crystal  system  functional  remark  result
a-In–Ga–Zn–O with cation ratio In:Ga:Zn = 1:3:2  O atom (bonded to 2 Ga and 1 Zn; 3.31 Å from the defect) at interstitial H (charge +1; as a hydroxyl; nearest metals Zn at 2.4 Å, Zn at 2.5 Å, In at 2.6 Å, Ga at 2.6 Å and In at 2.7 Å)  HSE06 on r2SCAN geometries  such values missed their lab check; a learned potential made the glass  ¹⁷O quadrupole coupling constant (C_Q) 6.05 MHz
otherwise clean Ge(001)-2×1  reaction H* + H* → H2(g) (recombinative desorption) at the two atoms of one dimer (Ge-H and Ge-H), 2.56 nm² cell  transition-state theory on rev-vdW-DF2//r2SCAN+rVV10  r2SCAN+rVV10 missed its lab check on barriers; a higher saddle may lie on the way; other bonds change too; the surface rearranged as it relaxed  decadic logarithm of the kinetic constant for passing over the barrier, k in s⁻¹, at 300 °C -0.5; decadic logarithm of the kinetic constant for passing over the barrier, k in s⁻¹, at 400 °C 1.6; decadic logarithm of the kinetic constant for passing over the barrier, k in s⁻¹, at 500 °C 3.2